| Compound | Space group | System | Theory | Semilocal ionisation potential IP = E_vac − E_V [eV] | Electron affinity χ from a semilocal functional [eV] |
|---|---|---|---|---|---|
| CsTa(PO4)2 | P-3 | (0001) surface | r2SCAN+rVV10 | 6.03 | 1.80 |